Within WC, SnGe3S8 in C2 (remark: doubtful: it includes the strain energy of another functional's geometry) is found to have a formation energy per atom of -0.33 eV per atom.
Within HSE12, ordered BaTe0.75S0.25 in Pm-3m is found to have a calculated direct band gap of 2.692 eV.
α-SnS ((100) in-plane biaxial strain of +3%, no out-of-plane cell relaxation) was studied in r²SCAN, where its total energy per atom referenced to zero strain equals 10.42 meV/atom and its average in-plane stress (σ_xx + σ_yy)/2 (tensile > 0) equals 2.066 GPa.
Zr2ZnGa3 in R-3m was studied in GGA-PBEsol, where its B_0 equals 125 GPa.
Al3PSb2 in P3m1 (uniaxial [0001] strain of +1.6%) was studied in LC-ωPBE, where its calculated direct band gap equals 5.433 eV.
Cu2SnSb in R-3m was studied in LDA, where its formation energy per atom equals 0.16 eV per atom.
RbIF in I4/mmm was studied in PET-MAD-S 1.6 (machine-learned potential), where its ω_max(Γ) of the simulation cell equals 280.2 cm⁻¹.
WRhCu4 in F-43m was studied in PET-OMAD-S (machine-learned potential), where its formation energy per atom equals 0.09 eV per atom.